Calculated properties

NbRu [Cmmm] by PBE+rVV10L => density of states N(E) averaged over approximately E_F ± 0.2 eV 1.215 states/eV per atom, mean Fermi velocity ⟨v_F⟩ 4.500 10⁵ m/s
CoCu [P3m1], +0.75% biaxial strain in the (0001) plane by r2SCAN => density of states N(E) averaged over approximately E_F ± 0.2 eV 0.543 states/eV per atom, spin polarisation in the vicinity of the Fermi level -49.94 %, largest on-site spin moment 1.921 μB